Q: What does HSE06 on r2SCAN geometries give for an O atom (bonded to 3 In and 1 Zn; 3.39 Å from the defect) at interstitial H (charge +1; as a hydroxyl; nearest metals In at 2.8 Å, In at 2.8 Å, Ga at 2.8 Å, In at 2.9 Å and Ga at 2.9 Å) in amorphous InGaZnO4 of low density (4.75 g/cm³) (remark: such values missed their lab check; a learned potential made the glass; the sign means little, as η is near 1)?
A: The electric quadrupole coupling constant C_Q of the O-17 nucleus is -1.70 MHz.

Q: What does HSE06 on r2SCAN geometries give for an O atom (bonded to 3 Ga at 1.87 to 1.93 Å) (the higher in coupling of 2 such) in Ga2O3 with an amorphous structure (defect-free, melt-quenched sample 1) (remark: such values missed their lab check; a learned potential made the glass)?
A: The electric quadrupole coupling constant C_Q of the O-17 nucleus is 6.86 MHz.